Calculated properties

Calculations on K2PbGeI6 (space group Pc) with DFT-r2SCAN yield a density of 4.35 g/cm³, an energy above competing phases of 10 meV/atom and a cohesive energy of 2.59 eV/atom.
With DFT-r2SCAN, we obtain for NaCaAl4 (space group F-43m, no. 216) a density of 2.27 g/cm³, an energy above competing phases of 21 meV/atom, a cohesive energy of 3.08 eV/atom and a states at Fermi level of 0.60 per eV per atom.
With r2SCAN+rVV10, we obtain for Ti2WS8 (space group Pm, no. 6) a density of 4.27 g/cm³, an energy above competing phases of 27 meV/atom and a cohesive energy of 4.96 eV/atom.
Calculations on ordered Sn0.5Ge0.5Se (space group Pmc21, no. 26) with r2SCAN+rVV10 yield a density of 5.73 g/cm³, an energy above competing phases of 21 meV/atom and a cohesive energy of 3.57 eV/atom.
With DFT-PBEsol, we obtain for β-lutetium disilicate a density of 6.26 g/cm³. Measurements on it find a density of 6.23 g/cm³ (thortveitite type, monoclinic).
With DFT-r2SCAN, we obtain for Li2SiF6 (lithium silicofluoride) (space group P312, no. 149) a density of 2.97 g/cm³, an energy above competing phases of 22 meV/atom and a cohesive energy of 4.82 eV/atom. Experiment gives Li2SiF6 (hexagonal, P321) a density of 2.8 g/cm³.
With DFT-PBEsol, we obtain for Ba3Ir4Si4 (space group I-43m, no. 217) a density of 9.55 g/cm³ and a states at Fermi level of 0.62 per eV per atom.
With r2SCAN+rVV10, we obtain for CsBiSe2 (space group R-3m, no. 166) a density of 6.19 g/cm³, an energy above competing phases of -27 meV/atom and a cohesive energy of 3.11 eV/atom.